Calculated properties

Calculations on the etch step F2(g) → F (on a further Si) + F (on the site's neighbour Si), with the surface's P-Si and Si-Si parted (the first reaction of F2 near the Si-Si back bond of (*Si)2(*SiF)SiF; doped with P; P in place of a subsurface Si, two bonds from the site) on Si(100)(2×1) with two F atoms per dimer (one on each Si) (A_cell = 1.18 nm²) with r2SCAN+rVV10 (remark: this method missed its lab check on barriers; another bond may react more easily; for very heavy doping, and the dopant's effect is uncertain by about 0.1 eV; no saddle was found) yield an activation energy relative to the start of the reaction path of 0.00 eV.
With optB88-vdW on rev-vdW-DF2 geometries, we obtain for an ordered monolayer of the carboxylic acid C5H10O2 (R-COOH → RCOO* + ½ H2, R = butyl) on unmodified rhodium (111) (5.36 molecules/nm², 1 per cell) (remark: not checked against measurements; noisy by about 0.05 eV) a work function of the bare surface of 5.46 eV.
Calculations on the band of the C-O stretch of CO bonded to Ru (mixed with the C-O stretch of CO bonded to W; 2 modes per cell) at the reacting site after the step W(CO)5* → W(CO)4* + CO* (earlier: W(CO)6 dissociates at its bond to CO) on Ru(0001) (clean) (1.0 nm² per periodic cell) with rev-vdW-DF2 (remark: such values missed their lab check in r2SCAN+rVV10; the product may have lower forms) yield a harmonic vibrational frequency (intensity-weighted average) of 1960 cm^-1.
With PBEsol on HSE06 geometries, we obtain for hafnium-site calcium next to hafnium-site tungsten in monoclinic hafnium(IV) oxide (space group P2_1/c, No. 14) (charge -2, spin 1, about C1 symmetry, nucleus: Hf with 7 O at 1.97 to 2.30 Å, 3.39 Å from the atom with the most spin) an integrated spin magnetization in the atom's Voronoi volume of 0.025 electrons.
With HSE06-D3(BJ)//r2SCAN+rVV10 with a CCSD(T) cluster correction, we obtain for the etch step (*O)3Si(OCH3) + HF(g) + NH3(g) → (*O)2SiF(OCH3) + *OH + NH3(g) (HF breaking the Si-O back bond, with NH3 as the proton's relay) on α-cristobalite SiO2(101) with 4.9 OCH3 per nm² (1.63 nm² cell) (remark: not checked against measurements; a better way to the gas may need less) an E_des of the gaseous product of 0.48 eV.
With r2SCAN ΔSCF on r2SCAN+rVV10 geometries, we obtain for a surface O atom (bonded to H and Zr; accepting an H bond from O; 0.8 Å above the adsorbate-free surface's top heavy atom) beside intact adsorbed BuOH on OH-terminated m-ZrO2(-111) (4.5 bridging OH nm⁻²) (surface coverage 0.75 nm⁻²) (remark: its lab check passed, but had no case like this; a bond of the surface opens) an O 1s binding energy (referenced to the vacuum level of the adsorbate-free surface, calibrated to one measured line) of 535.87 eV, an O 1s BE shift from the substrate signal of 1.21 eV, an O 1s initial-state shift vs. the substrate line of -0.03 eV and an O 1s final-state shift vs. the substrate line of 1.24 eV.
Calculations on the reactant complex of the gas-phase protolysis Hf(N(CH3)2)4 + (CH3)2NNH2 → Hf(CH3N(CH3)NH)(N(CH3)2)3 + HN(CH3)2 (spin multiplicity 1) with ωB97X-D3(BJ) yield a ΔS(298 K, 1 bar) relative to separated reactants of -190.5 J/(mol K) and a q_Hirshfeld (first reactant fragment) of -0.21 e.
Calculations on cubic burnt lime (space group Fm-3m, No. 225) (tensile axis ∥ [111], all other σ_ij = 0) with DFT-PBEsol (remark: past the first instability in r2SCAN) yield a true stress at 50% tensile strain of 52.3 GPa.
With DFT-PBEsol, we obtain for the band of the rock of NH2 bonded to Si (2 modes per cell) at the reacting site before the step N-H* + SiMe3(NMe2) → N-SiMe3* + HNMe2 on β-Si3N4(10-10) with 4.5 NH2 and 4.5 NH per nm² (1.3 nm² cell) (remark: not checked against measurements; rough, from few k-points) an infrared intensity per cell, sum of the two in-plane polarizations of 430 km/mol.
Calculations on the reaction As-As + HCl → As-Cl + H-As of one molecule with one As-As bond in amorphous As2Se3 (at one 2.53 Å bond picked for a low product, with the attacked As bonded to 2 Se and 1 As, and the leaving As to 1 Se and 2 As at angles of 85° and 95° to the bond, with the molecule beside it, before it reacts) with r2SCAN+rVV10 (remark: a learned potential made the glass) yield a Bader charge on the attacked As atom of 0.38 e, a leaving As Bader charge of 0.21 e, a Bader charge on the Cl atom of the molecule of -0.41 e and a Bader effective charge of the H atom that undergoes transfer of 0.31 e.
Calculations on interstitial H in amorphous In-Ti oxide (In:Ti = 5:1) with DFT-r2SCAN (remark: a learned potential made the glass; not checked against measurements; leaves out levels buried in the valence band; some of its traps are shallow in r2SCAN, and may ionise in a larger cell) yield a site-to-site standard deviation of the filled KS defect state, q = -1, hydroxyl plus two trapped electrons of 0.30 eV.
Calculations on a Sn atom (in C3H9Sn; bonded to 3 C, and to O of the surface) of the adsorbed product of the step O-H* + SnMe4 → O-SnMe3* + CH4 on (0001)-oriented wurtzite-phase ZnO, surface-hydroxylated to 5.6 bridging OH groups/nm² (surface coverage 0.92 nm⁻²) with r2SCAN on r2SCAN+rVV10 geometries (remark: the slab has an unscreened polarization field; the product may have lower forms) yield a Bader charge on Sn in the ground state of 1.75 e, a QTAIM charge of Sn in the presence of the core hole, including the hole's charge of 1.90 e and a change in adsorbate Bader electron population from the ground state to the core-hole state (overestimates electron transfer) of 0.26.
With HSE06 on r2SCAN geometries, we obtain for an In atom (neighbours O at 2.09, 2.09, 2.16, 2.24, 2.24 and 2.29 Å; nearest metal Ga at 3.02 Å; 4.97 Å from the defect) at an O vacancy with one H 2.3 Å away (charge 0; as H on metal; the missing O was bonded to 1 Ga and 2 Zn; the metals nearest to the vacant site are Ga at 1.7 Å, Zn at 1.8 Å, Zn at 2.2 Å, Zn at 2.6 Å and Ga at 3.2 Å) in a-InGaZnO (In:Ga:Zn = 1:3:6) (remark: a learned potential made the glass; this form is never the stable one in HSE06) a s-projected atomic spin population (PAW sphere) of 0.003 electrons, a p component of the local spin magnetization in the PAW sphere of 0.002 electrons and a n_d↑ − n_d↓ in the atom's PAW sphere of 0.001 electrons.
Calculations on gaseous SiF2(OH) (name: difluoro(hydroxo)silicon) with G0W0@ωB97X-D3(BJ)//ωB97X-D3(BJ) (remark: not checked against measurements) yield a binding energy of occupied level 7, counted from the highest, with levels of like energy grouped of 16.7 eV, a binding energy of occupied level 8, counted from the highest, with levels of like energy grouped of 17.1 eV, a binding energy of occupied level 9, counted from the highest, with levels of like energy grouped of 17.8 eV, a binding energy of occupied level 10, counted from the highest, with levels of like energy grouped of 18.6 eV, a binding energy of occupied level 11, counted from the highest, with levels of like energy grouped of 20.4 eV and a binding energy of occupied level 12, counted from the highest, with levels of like energy grouped of 32.5 eV.
Calculations on the gas-phase DI process e⁻ + Fe(CO)5 → 2e⁻ + Fe(CO)4⁺ + CO with CCSD(T)//ωB97X-D3(BJ) (remark: a large triples correction; a ground state's spin is unsure) yield a thermochemical threshold at 0 K of 9.30 eV.
Calculations on the reaction In-O + CH3OH → In-OCH3 + H-O of one molecule with one In-O bond in non-crystalline In2O3 (bond selected as typical, In–O distance 2.05 Å, first shell of 6 O for the attacked In and 3 In for the leaving O, In–O–In angles involving the bond 102°, 130°) with PBE0-D3(BJ) on r2SCAN+rVV10 geometries (remark: a learned potential made the glass) yield a calculated E_g(Γ) before the molecule arrives of 2.84 eV.